DFT results

At the HISS level, In-site Ti near the a-HfO$_2$/a-In$_3$GaZn$_2$O$_8$ interface (within a-In$_3$GaZn$_2$O$_8$, 0.9 Å beyond interface 2, first shell of 6 O) (remark: one site in one model; one charge is only metastable; the glass itself may hold the carrier) shows a +1/0 trap level above the valence band edge of amorphous In$_3$GaZn$_2$O$_8$ of 3.31 eV.